Calculated properties

r2SCAN gives amorphous Al39Zr39Ga17Hf5 oxide (remark: a learned potential made the glass) an ε(0) of 15.6.
r2SCAN+rVV10 gives melt-quenched amorphous Zr0.52Hf0.37Sc0.11OxNy (N/(N+O) = 0.49) (remark: a learned potential made the glass) a mass density of 7.088 g/cm^3, a Young modulus of 156 GPa, a cation coordination number (mean) of 5.87, a bond length (mean) of 2.149 angstrom and a formation energy per atom of -2.69 eV atom⁻¹.
r2SCAN gives melt-quenched amorphous Al0.33Ti0.3Hf0.26Ta0.11O1.89 (remark: a learned potential made the glass) an ε(0) of 17.5.
r2SCAN with HSE06's shift gives melt-quenched amorphous Ge49S18Se22Te11 (remark: a learned potential made the glass; this method failed a lab check: Tauc gap, between like materials) a theoretical E_g (Tauc) of 0.856 eV.
r2SCAN with HSE06's shift gives melt-quenched amorphous Ge46Se54 (remark: a learned potential made the glass) a real part of the refractive index at 1550 nm of 3.216.
r2SCAN with HSE06's shift predicts that melt-quenched amorphous As11Ge46Te43 (remark: a learned potential made the glass) has a real part of the refractive index at 1550 nm of 4.839.
r2SCAN+rVV10 gives melt-quenched amorphous Sb0.5Se0.5 (remark: a learned potential made the glass) a mass density of 5.417 g/cm^3, a Young modulus of 21.7 GPa, a mean coordination of 2.64 and a formation energy per atom of -0.127 eV atom⁻¹.
r2SCAN with HSE06's shift gives amorphous Hf38Al37La25 oxide (remark: a learned potential made the glass) a theoretical E_g (Tauc) of 5.72 eV and a real part of the refractive index at 633 nm of 1.950.